According to PBEsol+DMFT, Fe3N (P6322) has a maximum long-time d-shell magnetic moment in the paramagnetic phase of 1.252 Bohr magnetons, a highest instantaneous on-site magnetic moment of the d electrons of 2.152 Bohr magnetons and a mass enhancement m*/m of 2.869.